Formula, Space group, Case, Method, Remark, Result
"single oxygen vacancy flanked by 2 N that substitute for 2 O, near the interface of amorphous Al2O3 on amorphous InGaZnO4", -, "within non-crystalline Al2O3, 1.2 Å from interface no. 1", HSE06 hybrid DFT, one site in one model; shallow levels aren't counted; includes a wider rearrangement of the stack; a more oxidized form may be more stable, equilibrium trap charge state with EF at Ev of a-InGaZnO4 5 e
tin disulfide, P-3m1, "cleavage along the (10-10) plane, 1T polytype, cleaved between atomic planes 1.06 Å apart, S-terminated on both sides", r2SCAN+rVV10, -, cohesive stress at a rigid separation of 0.15 Å 7.12 GPa; cohesive stress at a rigid separation of 0.3 Å 10.9 GPa; cohesive stress at a rigid separation of 0.45 Å 12.3 GPa; cohesive stress at a rigid separation of 0.51 Å 12.4 GPa; cohesive stress at a rigid separation of 0.6 Å 12.2 GPa; cohesive stress at a rigid separation of 0.8 Å 10.8 GPa